formula & symmetry & system & theory & result \\
\hline
cubic Cu & Fm$\bar{3}$m & H_i–S_Cu defect pair, supercell of 108 sites, d$_{pair}$ = 2.49 Å, no host neighbors in common, CN(H–Cu) = 5 & r2SCAN & change in relaxation volume upon pair formation 1.8 Å³; largest displacement among the host lattice atoms 0.11 Å; H Bader charge -0.28 e; shortest hydrogen-copper distance 1.66 Å; S Bader charge -0.74 e; shortest sulfur-copper distance 2.32 Å \\
cubic Ir & Fm$\bar{3}$m & pair formed by an off-center O_Ir substitutional defect and an interstitial H atom, 108-atom host supercell, solutes separated by 4.22 Å, no host atom adjacent to both, 6 iridium atoms around H and 3 around O & r2SCAN & change in relaxation volume upon pair formation 0.1 Å³; largest displacement among the host lattice atoms 0.11 Å; H Bader charge 0.00 e; shortest hydrogen-iridium distance 1.86 Å; O Bader charge -0.79 e; shortest oxygen-iridium distance 2.00 Å \\
Al & Fm-3m & Ru-F pair (Ru on Al's site and F off-centre on a vacant Al site), 108-site supercell, 4.46 Å apart, on lattice sites 4.88 Å apart, sharing 1 host neighbour, F beside 3 Al & r2SCAN & change in relaxation volume upon pair formation 1.7 Å³; largest displacement among the host lattice atoms 0.21 Å; Ru Bader charge -3.22 e; shortest ruthenium-aluminum distance 2.69 Å; offset Δr(Ru) from the lattice site 0.10 Å; F Bader charge -1.05 e \\